First-principles data

When CaY2F8 (C2/m) is calculated with DFT-r2SCAN (remark: has imaginary modes; without LO-TO splitting), the top optical phonon is 466 cm⁻¹.

When Sr2CaAlO4F (Fmmm) (T = 300 K) is calculated with DFT-r2SCAN, the lattice thermal conductivity within one 100 nm grain (a) is 2.1 W/(m K), the lattice thermal conductivity within one 100 nm grain (b) is 2.1 W/(m K) and the lattice thermal conductivity within one 100 nm grain (c) is 2.0 W/(m K).